Simulation summary

According to r2SCAN+rVV10, CdMg2SeS2 in No. 156 has a crystallographic density D_x of 4.38 g/cm³ and a cohesive energy of the solid of 3.60 eV per atom.
Experimentally, CuAlTe2 (I-42d) has a density of 5.5 g/cm³ (chalcopyrite). At the r2SCAN level, chalcopyrite copper aluminum ditelluride shows a crystallographic density D_x of 5.24 g/cm³, an energy relative to the most stable decomposition products of -35 meV atom⁻¹ and a cohesive energy of the solid of 3.43 eV per atom.
At the r2SCAN+rVV10 level, CaGeSe2 in No. 6 shows a crystallographic density D_x of 4.49 g/cm³, an energy relative to the most stable decomposition products of 37 meV atom⁻¹ and a cohesive energy of the solid of 4.17 eV per atom.
At the r2SCAN level, titanium diantimonide in No. 140 shows a crystallographic density D_x of 7.44 g/cm³, an energy relative to the most stable decomposition products of -39 meV atom⁻¹, a cohesive energy of the solid of 3.68 eV per atom and a total DOS at the Fermi energy of 0.18 per eV per atom.